Calculated properties

## alpha-W, carbon interstitial migration, path: the lowest for long-range travel
r²SCAN results
E_mig: 1.63 eV